DFT results

Crystal & System & Method & Remark & Proportion of the band due to the named motion [%] \\
\hline
low-cristobalite SiO$_2$(101) (single-silanol coverage: 4.9 nm⁻²) & band of the rock of CH2 bonded to two C (mixed with the rock of CH3 bonded to C; one mode per cell) at the reacting site after the step O-H* + Ru(EtCp)(dmpd) → O-Ru(EtCp)* + Hdmpd (dmpd = 2,4-dimethylpentadienyl), simulation cell of 1.6 nm² & r2SCAN+rVV10 & the product may have lower forms & 48 \\
H/Si(001)-(2×1) (fully covered apart from the reacting sites) & band of the umbrella of SiH3 bonded to Si (mixed with the umbrella of SiH3 bonded to Ge; one mode per cell) at the reacting site after the step Si2H6(g) → SiH3* + SiH3* (at neighbouring atoms of two dimers in one row (bare Si and bare Ge)), simulation cell of 2.4 nm² & r2SCAN+rVV10 & the product may have lower forms & 71 \\